## ML MoTe2 contacted by 1T-TaSe2
r²SCAN+rVV10 results
rigid work of separation: 0.352 J/m^2
monolayer–substrate separation: 3.38 Å
WF of the contact: 4.84 eV

## ML SnS2 contacted by Sc(0001)
r²SCAN+rVV10 results
remark: the sheet didn't stay whole
rigid work of separation: 9.67 J/m^2
monolayer–substrate separation: 1.30 Å
WF of the contact: 3.67 eV
VL shift on addition of the two-dimensional layer: 2.33 eV

## monolayer PtTe2 on Pb(111)
r²SCAN+rVV10 results
rigid work of separation: 0.513 J/m^2
monolayer–substrate separation: 3.20 Å
WF of the contact: 3.90 eV
VL shift on addition of the two-dimensional layer: 0.589 eV

## monolayer PbI2 on NbSe2
r²SCAN+rVV10 results
rigid work of separation: 0.205 J/m^2
monolayer–substrate separation: 3.54 Å
WF of the contact: 5.80 eV
VL shift on addition of the two-dimensional layer: -0.163 eV

## monolayer GeSe on Sb(01-12)
r²SCAN+rVV10 results
rigid work of separation: 0.415 J/m^2
monolayer–substrate separation: 3.30 Å
WF of the contact: 4.22 eV
VL shift on addition of the two-dimensional layer: 0.140 eV

## ML ZrSe3 contacted by Rh(111)
r²SCAN+rVV10 results
remark: the sheet didn't stay whole
rigid work of separation: 2.11 J/m^2
monolayer–substrate separation: 2.25 Å
WF of the contact: 5.24 eV
VL shift on addition of the two-dimensional layer: -0.282 eV

## monolayer BiOCl on NiTe2
r²SCAN+rVV10 results
rigid work of separation: 0.230 J/m^2
monolayer–substrate separation: 3.39 Å
WF of the contact: 4.66 eV
VL shift on addition of the two-dimensional layer: -0.00636 eV

## monolayer MoSe2 on NiSi2(110)
r²SCAN+rVV10 results
rigid work of separation: 0.377 J/m^2
monolayer–substrate separation: 3.31 Å
WF of the contact: 4.94 eV
VL shift on addition of the two-dimensional layer: -0.137 eV

## ML antimonene contacted by PtTe
r²SCAN+rVV10 results
rigid work of separation: 0.400 J/m^2
monolayer–substrate separation: 3.12 Å
WF of the contact: 4.76 eV
VL shift on addition of the two-dimensional layer: -0.225 eV

## ML WSSe (Se side down) contacted by Rh(110)
r²SCAN+rVV10 results
rigid work of separation: 1.31 J/m^2
monolayer–substrate separation: 2.32 Å
WF of the contact: 4.58 eV
VL shift on addition of the two-dimensional layer: 0.461 eV

## ML phosphorene contacted by Zn(0001)
r²SCAN+rVV10 results
rigid work of separation: 0.539 J/m^2
monolayer–substrate separation: 2.96 Å
WF of the contact: 4.33 eV
VL shift on addition of the two-dimensional layer: 0.0370 eV

## ML MoSe2 contacted by Ti(10-11)
r²SCAN+rVV10 results
remark: the sheet didn't stay whole
rigid work of separation: 2.75 J/m^2
monolayer–substrate separation: 1.83 Å
WF of the contact: 4.13 eV
VL shift on addition of the two-dimensional layer: 0.535 eV